Simulation summary

We ran DFT-LDA on ordered Sn₀.₂₅Ge₀.₇₅S₀.₂₅Te₀.₅Se₀.₂₅ (P1) (remark: doubtful: it includes the strain energy of another functional's geometry) and found that its ΔH_mix relative to SnGe₃STe₃ (Pm) and SnGe₃SSe₃ (Pm) is -3.161 meV atom⁻¹.